The (101) facet of anatase (titania) (14.0 Å slab) was studied in HSE12s, where its theoretical smallest direct gap equals 4.845 eV. In experiments on bulk TiO2 (anatase, I41/amd), the smallest direct gap is 3.5 eV.

Within MS-B86bl, the monoclinic SrGeSe₃(001) surface (space group #12) (14.1 Å slab) is found to have a theoretical smallest direct gap of 1.898 eV.